{"compound": "Te-I", "system": "(10-11) surface, film 19.2 angstroms in thickness", "method": "PBEsol", "surface energy per unit area [J/m^2]": 0.30}